First-principles data

SnPb2GeSe4 [P4/mmm, no. 123]; DFT (PBEsol); Debye characteristic temperature from elastic data 237.9 K
FeNiSe2 [P-3m1, no. 164]; DFT (PBEsol); Debye characteristic temperature from elastic data 324.4 K
Pb2TeS [P4/mmm, no. 123]; DFT (r2SCAN); Debye characteristic temperature from elastic data 202.0 K
Ti2N2O [Cc]; DFT (PBE); Debye characteristic temperature from elastic data 697.4 K